r2SCAN meta-GGA gives Ru$_{3}$Tb$_{2}$Ge$_{5}$ (space group Ibam) a σ$_{abs}$/V for a small spherical nanoparticle in water at λ = 400–700 nm of 11 μm²/μm³ and a σ$_{abs}$/V for a small spherical nanoparticle in water at λ = 700–1350 nm of 5.0 μm²/μm³.
r2SCAN+rVV10 predicts that Hg3TeCl4 (space group Pbca) has a volume of 27.4 A^3/atom.
r2SCAN meta-GGA gives Mo$_{3}$Hf$_{2}$Si (space group P6$_{3}$/mmc) an EFG tensor eigenvalue V$_{zz}$ for Hf of -10.3 ×10²¹ V/m², an asymmetry parameter of the electric field gradient at Hf of 0.00, an absolute value of eQV_zz/h at the hafnium nucleus of 837 MHz, a highest-frequency Hf NQR line of 179 MHz, an EFG tensor eigenvalue V$_{zz}$ for Mo of 5.81 ×10²¹ V/m² and an asymmetry parameter of the electric field gradient at Mo of 0.91.
r2SCAN+U predicts that MoEuF$_{6}$ (space group R-3) has a density of states at the Fermi level of 0.43 per eV per atom.
r2SCAN+U predicts that Fe$_{2}$CaSrO$_{5}$ (space group Pna2$_{1}$) has a computed band gap of 2.26 eV.
r2SCAN+rVV10 shifted to the HSE06 gap predicts that CuPbRbCl$_{6}$ (space group C2) has a computed energy difference ΔE (absorption onset minus band gap) of 0.06 eV, an energy at which direct absorption first reaches 10 per micrometre of 0.99 eV, an absorption coefficient at 589 nm from direct transitions of 3.1 per μm and an ideal solar cell efficiency η (thickness L = 0.5 μm, direct absorption) of 20.0 %.
r2SCAN+rVV10 predicts that SnMn$_{2}$AgSe$_{4}$ (space group I-42m) has a DOS at E$_{F}$ with SOC of 0.03 per eV per atom.
r2SCAN+U predicts that PuNaRbBr$_{6}$ (space group P-31c) has a saturation magnetic polarisation J$_{s}$ of 0.13 T.
r2SCAN meta-GGA gives MnScC$_{2}$ (space group P6$_{3}$/mmc) (remark: metallic, and in good metals electrons carry most of the heat) a ratio of bulk modulus to shear modulus of 1.36, a longitudinal wave speed c$_{L}$ of 8.45 km/s, a shear wave velocity of 5.15 km/s, an average speed of sound of 5.69 km/s, a Debye temperature of 770 K and a lower limit of lattice thermal conductivity of 2.2 W/mK.
r2SCAN meta-GGA predicts that ScVMn4 (space group R3m) has a saturation magnetic polarisation J$_{s}$ of 0.49 T and a Fermi-level spin polarization of 40 %.
r2SCAN meta-GGA predicts that CoNi12Al3 (space group P4/mmm) has a net magnetization of 0.44 μB per atom.
r2SCAN shifted to the HSE06 gap predicts that AuYBaS$_{3}$ (space group Cmcm) has a computed energy difference ΔE (absorption onset minus band gap) of 0.31 eV, an energy at which direct absorption first reaches 10 per micrometre of 3.54 eV, an absorption coefficient at 589 nm from direct transitions of 0.00 per μm and an ideal solar cell efficiency η (thickness L = 0.5 μm, direct absorption) of 6.5 %.